DFT results

triclinic Zn2ScSbSO5 [P1]
functional: SCAN+rVV10
remark: doubtful: it includes the strain energy of another functional's geometry
energy of mixing ΔE_mix (reference states: ScZn2SbO6 and ScZn2SbS6, both in space group R3): 59.77 meV atom⁻¹

triclinic Zn2ScSbS5O [P1]
functional: SCAN+rVV10
remark: doubtful: it includes the strain energy of another functional's geometry
energy of mixing ΔE_mix (reference states: ScZn2SbO6 and ScZn2SbS6, both in space group R3): 22.34 meV atom⁻¹